First-principles data

bare Mo(110), benzenethiol adsorbed, 1.12 nm² cell
functional: r2SCAN+rVV10
nearest-neighbour distance from the molecule's S to surface Mo: 2.43 Å
nearest-neighbour distance from the molecule's C to surface Mo: 2.19 Å
adsorption-induced strain of the molecule's most stretched C–C bond: 5 %
total Bader charge of the adsorbed molecule: -1.35 e